{"formula": "KNaMg2Si4O10F2", "sg": "C2/m", "xc": "r²SCAN with the gap of HSE06, with independent particles", "optical constant k of the film at 193 nm": 0.00, "index of refraction of the film at 193 nm": 1.63}
{"formula": "AcIr2In2", "sg": "P4/nmm", "xc": "r²SCAN+rVV10, with independent particles", "optical constant k of the film at 193 nm": 1.69, "index of refraction of the film at 193 nm": 1.88}